r2SCAN run on cubic Al5 Cu1 Se8 (F-43m) finished: me* = 0.19 m₀
r²SCAN+U run on BaNiCo3O8 (R-3m) finished: incompressibility = 74 GPa
r2SCAN run on tetragonal In1 Mg2 Pt2 (P4/mbm) finished: electric field gradient Vzz at Mg = -1.34 ×10²¹ V/m², quadrupole asymmetry parameter for magnesium = 1, Mg quadrupolar coupling constant CQ (absolute value) = 6.46 MHz, highest zero-field quadrupole resonance frequency of the Mg nuclei = 1.71 MHz, electric field gradient Vzz at In = 14.7 ×10²¹ V/m², quadrupole asymmetry parameter for indium = 0.00
r2SCAN run on Ca2ScGaO (P4/mmm) finished: Re(ε) at 633 nm = 0.65, imaginary part of the dielectric constant at a wavelength of 633 nm = 21
r²SCAN+rVV10 run on orthorhombic Ba2 In1 Se5 Tm1 (Cmc2_1) (remark: 4f levels left out) finished: E above hull = 0.0 meV per atom, volumetric mass density = 5.99 g/cm3
r2SCAN run on hexagonal As7 Cu9 Mn3 Nd2 (P-6) finished: intraband plasma frequency = 1.12 eV, rms Fermi velocity ⟨v_F²⟩^(1/2) = 3.03 ×10⁵ m/s, resistivity–mean free path product (ρλ) = 126 ×10⁻¹⁶ Ω m², smallest principal plasma frequency = 0.87 eV, largest principal plasma frequency = 1.49 eV, ρλ product along the best axis = 70.5 ×10⁻¹⁶ Ω m²
r²SCAN+U+rVV10 run on monoclinic Br4 Cd1 V1 (C2/m) finished: me* = 0.38 m₀
r²SCAN+U run on monoclinic Ca2 O6 V1 Zr1 (P2_1/c) finished: incompressibility = 177 GPa